{"formula": "Rb2ZnF2I2", "sg": "I4/mmm, #139", "xc": "PBEsol+D3(BJ)", "remark": "doubtful", "hole effective mass (harmonic mean over directions) [m₀]": 1.008}
{"formula": "CH4N2O", "sg": "Pnma, #62", "xc": "DD-RSH-CAM", "theoretical band-gap energy [eV]": 9.44}
{"formula": "BaCa5O6", "sg": "C2/m, #12", "case": "(001) biaxial strain, ε = +1.5%", "xc": "r2SCAN", "total energy per atom referenced to zero strain [meV atom⁻¹]": 4.072, "mean biaxial stress (tension positive) [GPa]": 3.055}
{"formula": "NiAu", "sg": "Pm-3m, #221", "case": "in the unit cell of PdAu", "xc": "WC+SOC", "density of states N(E) averaged over approximately E_F ± 0.2 eV [states/eV per atom]": 1.572, "Fermi velocity averaged over the Fermi surface [10⁵ m/s]": 1.832, "largest on-site spin moment [μB]": 0.358}